When La_In in ordered In0.25Al0.75As [P-43m] (ordered alloy) is calculated with DFT (r2SCAN), the Bader charge of the La atom (defect charge 0) is 1.66 e.